Calculated properties

r2SCAN+rVV10 run on one Au atom on a free-standing 1H-MoS2 monolayer with an S tetravacancy, two adjacent sites vacant in both the top and bottom faces, where the atom settles on the sheet (remark: this method missed its lab check) finished: atom–sheet distance, measured from the sheet's mid-plane = 2.07 Å
ωB97M-V//ωB97X-D3(BJ) run on process IrHF(g) + e⁻ → IrH(g) + F⁺(g) + 2e⁻ (remark: not checked against measurements; a ground state's spin is unsure) finished: thermodynamic threshold (T = 0 K) = 21.42 eV
binary-encounter-Bethe (BEB) theory on Hartree-Fock orbitals with an ωB97M-V threshold run on gaseous WCpH2, name: (cyclopentadienyl)dihydridotungsten (remark: not checked against measurements; Hartree-Fock's electronic state may differ from DFT's; a ground state's spin is unsure) finished: total electron ionization cross section at 50 eV = 15.8 Å², total electron ionization cross section at 70 eV = 16.5 Å², total electron ionization cross section at 100 eV = 15.9 Å², total electron ionization cross section at 200 eV = 12.5 Å², total electron ionization cross section at 500 eV = 7.28 Å², total electron ionization cross section at 1000 eV = 4.41 Å²
RPBE//rev-vdW-DF2 run on *SiBrCl2 → *SiCl2 + *Br on C54-TiSi2(111) (Si-terminated) finished: transition-state energy relative to the adsorbed reactant = 0.05 eV
PBEsol ΔSCF on HSE06 geometries run on (001)Si/Al2O3 structure, Al atom (bonded to 4 O at 1.75 to 1.79 Å; 7.2 Å into the amorphous Al2O3 from the interface) in a stack (remark: atoms' shifts narrowly missed their lab check; one small model of the interface; the frozen core made Al's shifts 12% off in test molecules) finished: Al 2p chemical shift from the average binding energy in the bulk-like region of the amorphous Al2O3 = -0.09 eV, initial-state contribution to the Al 2p core-level shift relative to the mean line inside the amorphous Al2O3 = -0.08 eV, screening contribution to the Al 2p binding energy shift relative to the average in the amorphous Al2O3 interior = -0.01 eV
r²SCAN run on amorphous Ga2O3, H atom (neighbours Ga at 1.74 Å (which has 4 O), Ga at 1.77 Å (4 O); nearest O at 2.49 and 2.52 Å) at an O vacancy holding one H (charge +1; as H on metal; the missing O was bonded to 3 Ga; nearest metals Ga at 1.8 Å, Ga at 1.9 Å, Ga at 2.4 Å, Ga at 3.3 Å and Ga at 3.6 Å) (remark: such values missed their lab check, which had only other elements; a learned potential made the glass) finished: NQCC C_Q for ²H = 0.076 MHz, quadrupole asymmetry parameter η = 0.02
r2SCAN+rVV10 run on a-HfO2 with an OH site density of 6.7 sites/nm², reaction C2H5O* + H2O → EtOH + OH* at a full inhibitor layer of ethanol (bound by EtOH + OH* → C2H5O* + H2O; 5.9 per nm²), 1.19 nm² supercell (remark: one patch of a glass that a learned potential made; the reference surface relaxed to a lower form) finished: H–O separation at the saddle point for the bond that forms = 1.15 Å, O–Hf separation at the saddle point for the bond that forms = 2.22 Å, O–H separation at the saddle point for the bond that breaks = 1.29 Å, O–Hf separation at the saddle point for the bond that breaks = 2.21 Å, lower bound on ν_imag of the transition state = 707 cm^-1, zero-point energy correction to the transition-state energy relative to the separated reactants = 0.00 eV
HSE06 on r2SCAN geometries run on an extra Zn atom in organosilicate glass (SiCOH) with two methyl groups to three Si, charge 0, mean over cells' lowest sites (remark: not checked against measurements; the glass is a bond-switching model) finished: solution energy (atomic Zn reference) = 0.14 eV